Calculated properties

When a surface O atom (bonded to Zn and 2 In, and to Mg of the adsorbate; 1.8 Å below the adsorbate-free surface's top heavy atom) beside reacted MgCp2 (split into C5H5Mg (on O and Zn) and C5H5 (on In)) on bare amorphous InGaZnO4 (coverage 0.86 per nm²) is calculated with r2SCAN+rVV10 (remark: one small patch, and a learned potential made the glass; other products may be lower), the O–Zn bond length is 1.91 angstrom, the distance from O to its nearest bonded In neighbour is 2.21 angstrom, the longest O-In bond distance is 2.25 angstrom and the substrate–adsorbate bond distance d(O–Mg) is 2.11 angstrom.